Crystal & Space group & Case & Theory & Calculated band-gap energy [eV] \\
\hline
Y8Zn2In & C2/m & (110) surface, 9.6 Å film & HSE06 & 0.00 \\
Zr2InAl & I-4m2 & (100) surface, 10.4 Å film & HSE12s & 0.00 \\
NiAs-type TiSe & P63/mmc & - & v2-sregTM & 0.00 \\
LiLuSe₂ & R-3m & - & HSE06 & 2.50 \\